DFT results

Compound; Space group; Case; Functional; Result
PtAl₂ (C₁) with Al richness of 0.75; -; -; VASP (PBEsol); "share of the leading facets 69.7 %; average WF 4.28 eV; average surface stress -0.465 N/m"
Pb2BI7; P1; -; r2SCAN+rVV10; V/N 46.8 A^3/atom
10^18.93 cm⁻³ Cd-doped GaSb from growth at 700 °C and anion share 0.9; -; -; VASP (PBEsol with hybrid band edges); "log₁₀ of the hole density in cm⁻³ 18.94; acceptor ionisation energy 0.0118 eV; log₁₀ of the solute saturation concentration in cm⁻³ 20.02; dopant supersaturation -0.472 eV"
Zr4Pt4Ga2SbHTe; P1; no spin; r2SCAN meta-GGA; formation enthalpy -0.93 eV per atom